Zr₃N₂ (R3̄c), (0001) slab, 5.2-Å-thick slab / PBE / mean distance to the nearest neighbour: 2.110 Å / distance between the film's outermost nuclei: 4.314 Å / shortest distance between two atoms: 2.068 Å
Cu₂SnS₃ (Cc), (010) slab, 17.5-Å-thick slab / r²SCAN / mean distance to the nearest neighbour: 2.297 Å / distance between the film's outermost nuclei: 15.71 Å / shortest distance between two atoms: 2.207 Å
AgCuAl (P3m1), (112̄0) slab, 7.0-Å-thick slab / PBEsol / mean distance to the nearest neighbour: 2.529 Å / distance between the film's outermost nuclei: 5.719 Å / shortest distance between two atoms: 2.432 Å
HP3-SiS₂, (110) slab, 11.4-Å-thick slab / PBEsol / mean distance to the nearest neighbour: 2.093 Å / distance between the film's outermost nuclei: 11.29 Å / shortest distance between two atoms: 1.947 Å
ordered Ge₀.₅Si₀.₅O₂ (Pmn2₁), (100) slab, 5.6-Å-thick slab / PBEsol / mean distance to the nearest neighbour: 1.716 Å / distance between the film's outermost nuclei: 5.888 Å / shortest distance between two atoms: 1.672 Å
MgO, thin (001)-oriented layer, approximately 8 Å thick, with Cd on the outermost Mg sites / LDA / mean distance to the nearest neighbour: 2.087 Å / height between the outermost atoms: 6.934 Å / distance from a replaced site to the nearest atom of the rest of the film: 2.092 Å
NiPt (P6̄m2), (112̄0) slab, 5.4-Å-thick slab / PBE / mean distance to the nearest neighbour: 2.494 Å / distance between the film's outermost nuclei: 4.038 Å / shortest distance between two atoms: 2.443 Å
CrFeTe₂ (Imm2), (010) slab, 17.1-Å-thick slab / PBE / mean distance to the nearest neighbour: 2.634 Å / distance between the film's outermost nuclei: 17.08 Å / shortest distance between two atoms: 2.382 Å
SrRu₂As₂ (I4/mmm), (100) slab, 4.2-Å-thick slab / PBEsol / mean distance to the nearest neighbour: 2.523 Å / distance between the film's outermost nuclei: 2.805 Å / shortest distance between two atoms: 2.355 Å
Hf₂ZrSe₆ (C2/m), isolated sheet, 1-layer-thick film / PBE+D3(BJ) / mean distance to the nearest neighbour: 2.675 Å / height between the outermost atoms: 3.181 Å / lattice constant a: 3.745 Å / lattice constant b: 19.42 Å
GaAl2Sb3 (P3m1), (11-20) surface, 10.9 Å film / PBEsol / mean distance to the nearest neighbour: 2.644 Å / distance between the film's outermost nuclei: 9.239 Å / shortest distance between two atoms: 2.617 Å
CsCl-type YCu, (110) slab, 9.8-Å-thick slab / PBE / mean distance to the nearest neighbour: 2.856 Å / distance between the film's outermost nuclei: 7.473 Å / shortest distance between two atoms: 2.837 Å
η-AuSn₄ (Ccce), (001) slab, 10.0-Å-thick slab / PBE / mean distance to the nearest neighbour: 2.822 Å / distance between the film's outermost nuclei: 8.914 Å / shortest distance between two atoms: 2.765 Å
ordered Bi₂Se₀.₅Te₂.₅ (Pm), isolated sheet, 1-layer-thick film / PBE+D3(BJ) / mean distance to the nearest neighbour: 3.027 Å / height between the outermost atoms: 7.645 Å / lattice constant a: 4.304 Å / lattice constant b: 7.456 Å
2H-CuScO₂, (112̄0) slab, 4.8-Å-thick slab / PBEsol / mean distance to the nearest neighbour: 1.880 Å / distance between the film's outermost nuclei: 3.071 Å / shortest distance between two atoms: 1.827 Å
Nb2WMo2 (R-3m), (0001) surface, 4.6 Å film / PBEsol / mean distance to the nearest neighbour: 2.487 Å / distance between the film's outermost nuclei: 3.162 Å / shortest distance between two atoms: 2.425 Å
MnSe (Fm3̄m), (001) slab, 7.7-Å-thick slab / LDA / mean distance to the nearest neighbour: 2.522 Å / distance between the film's outermost nuclei: 5.374 Å / shortest distance between two atoms: 2.487 Å
CuO (P42/mmc), (101) surface, 10.1 Å film / PBEsol / mean distance to the nearest neighbour: 1.884 Å / distance between the film's outermost nuclei: 8.659 Å / shortest distance between two atoms: 1.833 Å
Nb₂O₅ (Pmmn), (010) slab, 19.3-Å-thick slab / r²SCAN / mean distance to the nearest neighbour: 1.859 Å / distance between the film's outermost nuclei: 17.50 Å / shortest distance between two atoms: 1.778 Å
NiSb₂ (Pnnm), (010) slab, 12.7-Å-thick slab / PBE / mean distance to the nearest neighbour: 2.528 Å / distance between the film's outermost nuclei: 11.40 Å / shortest distance between two atoms: 2.488 Å
zinc-blende CdO, (110) slab, 7.1-Å-thick slab / LDA / mean distance to the nearest neighbour: 2.107 Å / distance between the film's outermost nuclei: 5.401 Å / shortest distance between two atoms: 2.062 Å
ZrTaSnS₆ (Cm), isolated sheet, number of layers: 2 / PBE+D3(BJ) / mean distance to the nearest neighbour: 2.502 Å / height between the outermost atoms: 8.769 Å / mean spacing of the layers: 5.732 Å
In2TeSe (R3m), sheet, 3 layers / PBE+D3(BJ) / mean distance to the nearest neighbour: 2.755 Å / height between the outermost atoms: 22.44 Å / mean spacing of the layers: 8.480 Å
Mo₃TlTe₃ (P6₃/m), (0001) slab, 11.4-Å-thick slab / PBEsol / mean distance to the nearest neighbour: 2.788 Å / distance between the film's outermost nuclei: 9.309 Å / shortest distance between two atoms: 2.449 Å
W₂Co₂BP (Pmn2₁), (010) slab, 5.8-Å-thick slab / PBEsol / mean distance to the nearest neighbour: 2.196 Å / distance between the film's outermost nuclei: 5.594 Å / shortest distance between two atoms: 2.037 Å
Al2PSb (R3m), (11-20) surface, 6.2 Å film / PBEsol / mean distance to the nearest neighbour: 2.426 Å / distance between the film's outermost nuclei: 4.927 Å / shortest distance between two atoms: 2.321 Å
anatase IrO2 (I41/amd), (001) surface, 7.2 Å film / PBEsol / mean distance to the nearest neighbour: 1.965 Å / distance between the film's outermost nuclei: 5.303 Å / shortest distance between two atoms: 1.958 Å
TiS (P6̄m2), (112̄0) slab, 9.6-Å-thick slab / LDA / mean distance to the nearest neighbour: 2.398 Å / distance between the film's outermost nuclei: 8.280 Å / shortest distance between two atoms: 2.365 Å
wurtzite BeSe (P63mc), (11-20) surface, 7.3 Å film / PBE / mean distance to the nearest neighbour: 2.178 Å / distance between the film's outermost nuclei: 5.716 Å / shortest distance between two atoms: 2.149 Å
ordered Ta₀.₂₅Nb₀.₇₅Ru, thin (010)-oriented layer, film thickness ~12 Å, plane indexed on the ordered lattice, Ti replacing the outermost Nb atoms / PBEsol / mean distance to the nearest neighbour: 2.614 Å / height between the outermost atoms: 11.43 Å / distance from a replaced site to the nearest atom of the rest of the film: 2.502 Å
ordered PtGe₀.₅Si₀.₅ (Pmc2₁), (010) slab, 18.2-Å-thick slab / PBE / mean distance to the nearest neighbour: 2.430 Å / distance between the film's outermost nuclei: 16.80 Å / shortest distance between two atoms: 2.343 Å
RuFe, thin (110)-oriented layer, approximately 8 Å thick, with Ni on the outermost Ru sites / PBE / mean distance to the nearest neighbour: 2.484 Å / height between the outermost atoms: 6.328 Å / distance from a replaced site to the nearest atom of the rest of the film: 2.408 Å